AlGeSe3 (space group R-3) | r²SCAN+D4 | calculated band gap: 1.78 eV